HfSbTe (Immm, orthorhombic)
functional: r²SCAN+rVV10
states at Fermi level with spin-orbit coupling: 0.11 per eV per atom

Ag₂O₇Pu₂ (C2/m, monoclinic)
functional: r²SCAN+U
energy of formation: -1.96 eV per atom